Computed values

Crystal & Space group & Method & Result \\
\hline
GaAg2BSe4 & I-4 & an optimally tuned hybrid (PBE-based, with a spin-orbit correction) & calculated optimally tuned hybrid-functional separation between the lowest direct gap and the fundamental gap 0.01 eV \\
Ga3YS6 & R-3 & DFT (r2SCAN) & ρ 3.90 g cm⁻³; energy relative to competing phases 141 meV per atom; cohesive energy per atom 4.11 eV per atom \\